[ωB97M-V//r2SCAN+rVV10] a-SiO2 with 4.1 F/nm², aniline adsorbed, 1.45 nm² cell (remark: not checked against measurements; one patch of a glass that a learned potential made; the slab has a lower form): molecular E_ads, negative for exothermic adsorption = -0.77 eV